Calculated properties

At the r²SCAN ΔSCF on r²SCAN+rVV10 geometries level, a surface N atom (bonded to 2 Si, and to Zn of the adsorbate; 0.2 Å below the adsorbate-free surface's top heavy atom; N-Si 1.69 to 1.73 Å, N-adsorbate Zn 1.95 Å) beside reacted ZnEt2 (split into C2H5Zn (on N and Si) and C2H5 (on Si)) on bare β-Si$_{3}$N$_{4}$ (0001) surface (θ = 0.67 nm⁻²) (remark: its lab check passed, but had no case like this; the surface is metastable, as it has a lower form; other products may be lower) shows a N 1s binding energy (referenced to the vacuum level of the adsorbate-free surface, calibrated to one measured line) of 402.12 eV, a ΔBE(N 1s) vs. the substrate peak of -0.52 eV, an initial-state term of ΔE$_{B}$(N 1s) relative to the substrate line of -0.24 eV and a final-state (screening) contribution to the N 1s binding energy shift from the substrate line of -0.28 eV. At the HSE06 ΔSCF on r²SCAN+rVV10 geometries level, an N atom (in C8H20MoN3; bonded to 2 H and Mo; accepting an H bond from O) of the adsorbed product of the step O-Mo(NtBu)2(NMe2)* + NH3 → O-Mo(NtBu)2(NH2)* + HNMe2 (earlier: Mo(NtBu)2(NMe2)2 binds at O-H and loses NMe2 as HNMe2) on α-cristobalite SiO2(101) with 4.9 single silanols per nm² (coverage 0.61 per nm²) (remark: its lab check passed, but had no case like this; the product may have lower forms) shows a N 1s binding energy (referenced to the vacuum level of the adsorbate-free surface, calibrated to one measured line) of 404.14 eV. At the r²SCAN ΔSCF on r²SCAN+rVV10 geometries level, an N atom (bonded to C and N, and to Ru of the surface) of intact adsorbed 1,2,4-triazole on clean Ru(0001) surface (θ = 0.99 nm⁻²) (remark: its lab check passed, but had no case like this) shows a N 1s binding energy (referenced to the Fermi level, calibrated to one measured line) of 398.87 eV. At the RPBE ΔSCF on r²SCAN+rVV10 geometries level, an N atom (bonded to C and N, and to 2 Mo of the surface) of intact adsorbed benzotriazole on bare Mo(110) (coverage 0.89 per nm²) (remark: its lab check passed, but had no case like this) shows a N 1s binding energy (referenced to the Fermi level, calibrated to one measured line) of 399.42 eV.